compound & space group & system & method & remark & total spin magnetic moment of the cell [μB] & max. atomic spin moment m$_s$ [μB] \\
\hline
Hf$_2$SnS$_4$Se$_2$ & P$\bar{3}$m1 & phosphorus incorporated on the selenium sublattice (PSe), 1 in 8 & r2SCAN+D3(BJ)-ATM & doubtful: the moment doesn't fit the electron count, so bands are partly filled on this k-mesh & 0.778 & 0.212 \\